Computed values

Within r2SCAN meta-GGA, cubic Ta<sub>2</sub>VRh (Fm-3m) is found to have a formation energy of -0.3 eV/atom.
Within r2SCAN+rVV10, KLiWO4 (P63) is found to have a formation energy of -2.4 eV/atom.
Within r2SCAN+rVV10, tetragonal CaBi<sub>3</sub>O<sub>4</sub>Cl<sub>3</sub> (I4mm) is found to have a formation energy of -1.8 eV/atom.
Within r2SCAN meta-GGA, Hf3Cu4Ge2 (P-62m) is found to have a formation energy of -0.5 eV/atom.
Within r2SCAN meta-GGA, monoclinic CaLu<sub>3</sub>HfN<sub>5</sub> (Cm) is found to have a formation energy of -1.9 eV/atom.
Experiment gives Fe2O3 (R-3c) a formation enthalpy of -824.2 kJ/mol. Within r2SCAN meta-GGA, Fe2O3 (P-1) is found to have a formation energy of -1.6 eV/atom.
Within r2SCAN+U, LiNi3NbO6 (C2) is found to have a formation energy of -1.9 eV/atom.
As measured, NaN3 (R-3m) has a formation enthalpy of 21.71 kJ/mol, or 0.05625 eV/atom (298 K). Within r2SCAN+rVV10, tetragonal NaN<sub>3</sub> (I4/mcm) is found to have a formation energy of -0.2 eV/atom.
Within r2SCAN meta-GGA, orthorhombic LiOsO<sub>3</sub> (Pmma) is found to have a formation energy of -1.4 eV/atom.
β-tin Si (I41/amd) was studied in r2SCAN meta-GGA, where its formation energy equals 0.4 eV/atom.
monoclinic MnV<sub>4</sub>N<sub>5</sub> (C2) was studied in r2SCAN meta-GGA, where its formation energy equals -1.1 eV/atom.
Experiment gives ZnSe (F-43m) a formation enthalpy of -163 kJ/mol, or -0.8447 eV/atom (298 K). wurtzite ZnSe was studied in DFT (PBE), where its formation energy equals -0.7 eV/atom.